Simulation summary

| Crystal | System | Functional | Remark | Result |
|---|---|---|---|---|
| clean Ru(0001) | C atom (bonded to 3 H and N; one of 8 alike) of intact adsorbed Hf(NMe2)4, surface coverage 0.99 nm⁻² | r²SCAN ΔSCF on r²SCAN+rVV10 geometries | not checked against measurements | C 1s CLS (reference: C bonded to 3 H and N in gaseous Hf(NMe2)4, adsorbate-free surface WF added) -0.29 eV; initial-state C 1s CLS (ref.: C bonded to 3 H and N in gas-phase TDMAHf, work function Φ of the adsorbate-free surface added) 2.13 eV; final-state (screening) part of the C 1s shift (relative to C bonded to 3 H and N in gaseous Hf(NMe2)4, after adding the adsorbate-free surface's work function) -2.42 eV |
| α-cristobalite SiO2(101) with 4.9 single silanols per nm² | C atom (in C4H9AlO; bonded to 2 H and Al) of the adsorbed product of the step O-AlMe(OiPr)* + H → O-Al(OiPr)(CH2)* + H2 (earlier: AlMe2(OiPr) monomer binds at O-H and loses Me as CH4), coverage 0.61 per nm² | HSE06 ΔSCF on r²SCAN+rVV10 geometries | not checked against measurements; the product may have lower forms; about the mean of a spin-split line | C 1s core-level shift with respect to C bound to 3 H and Al in gaseous dimethylaluminum isopropoxide 0.49 eV |